At the rVV10 level, trigonal Ge2SSe3 (P-3m1) (remark: without LO-TO splitting) shows a highest optical phonon frequency at Γ of 287 1/cm.
According to DFT (PBEsol), AgNi (Pm-3m) (remark: without LO-TO splitting) has a highest optical phonon frequency at Γ of 225 1/cm.
According to hybrid DFT (HSE06), Rh2O3(II)-type Ga2O3 (+2% strain along the [001] axis, no transverse cell relaxation) has a calculated lowest direct band-gap energy E_dir of 4.244 eV, an E_strain of 4.298 meV per atom and a uniaxial stress (tension positive) of 7.066 GPa. Experiment gives unstrained Ga2O3 (β, C2/m) a smallest direct gap of 4.9 eV (ARPES).
At the DFT (r2SCAN) level, tetragonal ScK2H5 (P4/mmm) shows a cell volume per atom of 19.5 A^3/atom.
At the DFT (PBEsol) level, tetragonal Zr3GeO8 (I-42m) (biaxial ε∥ = -1%, (110) plane) shows a static relative permittivity of 24.5.
At the AM05 level, tetragonal Ga4AsP2Sb (I-4) shows a cell volume per atom of 23.2 A^3/atom.
At the hybrid DFT (HSE06) level, LuGa2AlO6 (R-3) shows a calculated energy band gap of 5.17 eV.
According to hybrid DFT (HSE06), Y3ScAs3S (Amm2) has a cell volume per atom of 22.7 A^3/atom.
At the DFT-LDA level, YPb2BiO6 (C2/m) shows a calculated energy band gap of 1.18 eV.
According to GFN1-xTB (tight binding), trigonal SnGe2 (P-3m1) has a cell volume per atom of 27.0 A^3/atom.
At the hybrid DFT (HSE06) level, tetragonal In4NP3 (P-4m2) shows a calculated lowest direct band-gap energy E_dir of 0.600 eV.
At the PET-MAD-S 1.6 (machine-learned potential) level, In7PAs4Sb2 (R3m) shows a lowest zone-center optical phonon frequency (negative if imaginary) of 22.72 1/cm, an average lattice thermal conductivity at 300 K of 9.667 W/(m K), an in-plane (⊥ c) lattice thermal conductivity at 300 K of 10.18 W/(m K), a lattice thermal conductivity in the c direction at 300 K of 8.633 W/(m K) and an average κL at 300 K (isotopically pure) of 9.691 W/(m K).
At the MACE-MPA-0 (machine-learned potential) level, tetragonal GaRu2Ti3 (P4/mmm) (remark: without LO-TO splitting) shows a highest optical phonon frequency at Γ of 278 1/cm.
At the hybrid DFT (HSE06) level, orthorhombic In4PAsSb2 (Pmm2) shows a calculated lowest direct band-gap energy E_dir of 0.361 eV.
At the DFT (r2SCAN) level, tetragonal Au2BaO4 (I41/a) (uniaxial [001] strain of +1.2%) (remark: without LO-TO splitting) shows a highest optical phonon frequency at Γ of 615 1/cm.
At the DFT (PBEsol) level, Zn5STe4 (Imm2) shows a cell volume per atom of 26.0 A^3/atom.
According to hybrid DFT (HSE06), cubic SnFe2Ge (Fm-3m) has a calculated energy band gap of 0.00 eV.
According to PET-OMat-S+D3(BJ) (machine-learned potential), monoclinic Hg2Ge2P3Sb (C2) (at the lattice parameters of Cd2Ge2P3Sb) (remark: without LO-TO splitting) has a highest optical phonon frequency at Γ of 369 1/cm.
At the DFT (PBEsol) level, rhombohedral MgPO3 (R-3) shows a cell volume per atom of 9.4 A^3/atom.
At the DFT (r2SCAN) level, Zn4SeS2Te (Cm) (+2.4% uniaxial strain along [100]) (remark: without LO-TO splitting) shows a highest optical phonon frequency at Γ of 290 1/cm.
According to MACE-MPA-0 (machine-learned potential), Ba2Sr2Ti2Se5S3 (P1) has a polycrystalline transverse sound velocity of 1.786 km/s and a Debye temperature from elastic wave velocities of 189.3 K.
At the DFT-LDA level, BaSr2Mg2As4 (C2/m) (remark: doubtful: it includes the strain energy of another functional's geometry) shows an enthalpy of formation of -0.99 eV/atom.
According to HSEsol, tetragonal CuSrBaO2Se (I4/mmm) (biaxial ε∥ = +1.5%, (001) plane) has a calculated energy band gap of 0.00 eV.
At the MACE-MPA-0 (machine-learned potential) level, NaScBi2O6 (R3) (+3% biaxial strain in the (0001) plane) shows a cell volume per atom of 15.0 A^3/atom.
According to DFT (r2SCAN), trigonal Ga2Mo3TiC2 (P3m1) has an enthalpy of formation of -0.38 eV/atom.
According to PET-MAD-S 1.6 (machine-learned potential), Hf2TaIrO8 (Cmm2) has a modulus of rigidity (Hill average) of 89.09 GPa, a Young's modulus E in the Hill approximation of 236.5 GPa, a Poisson's ratio (Voigt–Reuss–Hill average) of 0.328, a longitudinal wave velocity of the polycrystalline aggregate of 5.911 km/s, a polycrystalline transverse sound velocity of 2.994 km/s and a Debye temperature from elastic wave velocities of 437.1 K.
According to PET-OMAD-S+D3(BJ) (machine-learned potential), tetragonal KRbSe (P42/mmc) has a second-order elastic constant C44 of 5.76 GPa, a Poisson's ratio (Voigt–Reuss–Hill average) of 0.359, a longitudinal wave velocity of the polycrystalline aggregate of 3.078 km/s, a polycrystalline transverse sound velocity of 1.445 km/s and a Debye temperature from elastic wave velocities of 145.0 K.
According to HSE06+D3(BJ), orthorhombic In3AlO4Cl4 (Fmm2) has a calculated energy band gap of 4.45 eV.
At the HSE03 level, rhombohedral YCaTeSe (R3m) shows a DOS within ~0.2 eV of EF of 0.375 states/eV per atom and an avg. Fermi velocity vF of 5.984 10⁵ m/s.
At the SCAN0 level, orthorhombic AlSc3N4 (Cmmm) shows a calculated energy band gap of 2.29 eV.
According to GAM, tetragonal Ru4FeMnTa2 (I4/mmm) has a calculated energy band gap of 0.00 eV.
At the MACE-MPA-0 (machine-learned potential) level, tetragonal TiSc2Mg (P4/mmm) (remark: doubtful: it relaxed to a cell whose proportions differ from the given one's by over 8%) shows a lowest zone-center optical phonon frequency (negative if imaginary) of 129.6 1/cm.